r²SCAN predicts that Pr₃Si₂ (P4/mbm) has a K0 of 65 GPa. r²SCAN predicts that Hf₃AlN (Cmcm) has a K0 of 163 GPa. When Hf3AlN (phase not stated) is measured, the bulk modulus is 149 GPa (ceramic). r²SCAN predicts that MgPdIn₄ (I4/mcm) has a K0 of 64 GPa. r2SCAN+rVV10 predicts that Pb₁₅WS₄₈ (P1) has a K0 of 19 GPa. r²SCAN predicts that Ag₃TaSe₄ (P-43m) has a K0 of 21 GPa. r²SCAN predicts that Li3SnB5O10 (P-1) has a K0 of 32 GPa. r2SCAN+U+rVV10 gives Ba₈V₇O₂₂ (C2/m) a K0 of 101 GPa. r²SCAN predicts that Bi4Rh3IrS4 (R3) has a K0 of 123 GPa.